1. monoclinic Au$_2$Bi$_3$Sr (C2/m, No. 12): r2SCAN+rVV10 g(E$_F$) 0.57 per eV per atom
2. tetragonal Nb$_3$Ru$_4$V (P4/mmm, No. 123): r2SCAN g(E$_F$) 0.87 per eV per atom
3. rhombohedral IrNi$_8$Sc$_3$ (R3m, No. 160): r2SCAN g(E$_F$) 0.85 per eV per atom
4. Ca4Ag3Sn (Pmm2): r2SCAN g(E$_F$) 0.50 per eV per atom
5. hexagonal BaHg$_2$ (P6/mmm, No. 191): r2SCAN g(E$_F$) 0.83 per eV per atom
6. Zr3Pt2In3 (P-62m): r2SCAN g(E$_F$) 0.49 per eV per atom
7. ZrW6Mo5 (Immm): r2SCAN g(E$_F$) 0.43 per eV per atom
8. monoclinic Ag$_2$In$_3$Y$_2$ (C2/m, No. 12): r2SCAN g(E$_F$) 0.39 per eV per atom